* fluorine atom replacing sulfur in a free-standing 2H-WS2 monolayer: HSE06 hybrid DFT (remark: a lower bound, as the guest's own compounds aren't counted; not checked against measurements) formation energy when neutral (W-rich, with F from F2 gas) -1.28 eV, formation energy when neutral (S-rich, with F from F2 gas) 0.09 eV
* palladium atom replacing selenium in a free-standing 2H-MoSe2 monolayer: r2SCAN+rVV10 (remark: a lower bound, as the guest's own compounds aren't counted; not checked against measurements) formation energy when neutral (Mo-rich, with Pd from fcc Pd) 1.67 eV, formation energy when neutral (Se-rich, with Pd from fcc Pd) 2.69 eV
* Cr_Pt point defect in suspended monolayer 1T-PtSe2: HSE06 hybrid DFT (remark: a hybrid suits the metal reservoir poorly; not checked against measurements) formation energy when neutral (from bcc Cr and fcc Pt) 0.14 eV
* O2 group replacing one S atom in a suspended 1T-HfS2 monolayer: rev-vdW-DF2 (remark: not checked against measurements) formation energy when neutral (from O2 gas and α-S) -3.82 eV
* Al on Te's site in free-standing monolayer 2H-MoTe2: rev-vdW-DF2 (remark: not checked against measurements) formation energy when neutral (from fcc Al and solid Te) 2.12 eV
* Co-for-Pd substitution in suspended single-layer penta-PdSe2: HSE06 hybrid DFT (remark: a hybrid suits the metal reservoir poorly; a lower bound, as the guest's own compounds aren't counted; not checked against measurements) formation energy when neutral (Se-rich, with Co from hcp Co) -0.79 eV, formation energy when neutral (Pd-rich, with Co from hcp Co) 0.51 eV
* Bi_Sn point defect in suspended monolayer 1T-SnS2: HSE06 hybrid DFT (remark: not checked against measurements) formation energy when neutral (from solid Bi and α-Sn) 1.64 eV
* substitutional CO on the N site in a freestanding h-BN monolayer: rev-vdW-DF2 (remark: depends on the cell's size; not checked against measurements) formation energy when neutral (from graphite, O2 gas and N2 gas) 3.03 eV
* S-for-Pd substitution in suspended single-layer penta-PdS2: rev-vdW-DF2 (remark: not checked against measurements) formation energy when neutral (from α-S and fcc Pd) 1.71 eV, formation energy when neutral (S-rich) 1.13 eV, formation energy when neutral (Pd-rich) 2.00 eV
* substrate-free 1L 2H-MoS2 with one Li adatom: rev-vdW-DF2 (remark: depends on the cell's size; a carrier spreads over the cell; not checked against measurements) formation energy when neutral (from bcc Li) -0.26 eV
* adsorbed H adatom on a free-standing single puckered layer of SnSe: rev-vdW-DF2 (remark: not checked against measurements) formation energy when neutral (from H2 gas) 1.16 eV
* O adatom on freestanding 1L b-Sb (buckled antimonene): rev-vdW-DF2 (remark: depends on the cell's size; not checked against measurements) formation energy when neutral (from O2 gas) -1.48 eV
* palladium atom replacing selenium in a free-standing 2H-WSe2 monolayer: r2SCAN+rVV10 (remark: not checked against measurements) formation energy when neutral (from fcc Pd and solid Se) 2.66 eV
* Cl on S's site in free-standing monolayer SnS (puckered): HSE06 hybrid DFT (remark: depends on the cell's size; a lower bound, as the guest's own compounds aren't counted; not checked against measurements) formation energy when neutral (Sn-rich, with Cl from Cl2 gas) -0.20 eV, formation energy when neutral (S-rich, with Cl from Cl2 gas) 0.62 eV
* substitutional F on the Se site in freestanding InSe monolayer: r2SCAN+rVV10 (remark: a lower bound, as the guest's own compounds aren't counted; not checked against measurements) formation energy when neutral (In-rich, with F from F2 gas) -2.38 eV, formation energy when neutral (Se-rich, with F from F2 gas) -1.18 eV
* Ni adatom on a freestanding GaSe monolayer: r2SCAN+rVV10 (remark: the same atoms are lower as another defect; not checked against measurements) formation energy when neutral (from fcc Ni) 2.47 eV
* substitutional Ge on the Sn site in freestanding SnO monolayer: rev-vdW-DF2 (remark: not checked against measurements) formation energy when neutral (from diamond-structure Ge and α-Sn) 0.38 eV
* Nb_Mo in free-standing monolayer Janus 2H-MoSSe: r2SCAN+rVV10 (remark: not checked against measurements) formation energy when neutral (from bcc Nb and bcc Mo) -0.46 eV
* silicon vacancy in free-standing single-layer MoSi2N4: r2SCAN+rVV10 (remark: not checked against measurements) formation energy when neutral (from diamond-structure Si) 9.91 eV
* substitutional O on the S site in freestanding GaS monolayer: HSE06 hybrid DFT (remark: not checked against measurements) formation energy when neutral (from O2 gas and α-S) -1.14 eV